crystal & system & method & remark & tail-group tilt (from surface normal) [°] \\
\hline
bare Cu(100) substrate & ordered monolayer of the thiol C12H23F3S (R-SH → RS* + ½ H2, R = 12,12,12-trifluorododecyl), packing density 3.94 molecules/nm², 1 per supercell & rev-vdW-DF2 & this kind of calculation missed its lab check; without the metal adatoms that real thiolates bind; such tilts were far too large & 46 \\
adsorbate-free α-Al$_{2}$O$_{3}$(0001) & ordered monolayer of the carboxylic acid C5H10O2 (R-COOH → RCOO* + H*, R = butyl, H* on a surface anion), packing density 5.11 molecules/nm², 1 per supercell & rev-vdW-DF2 & this kind of calculation missed its lab check; such tilts were far too large & 31 \\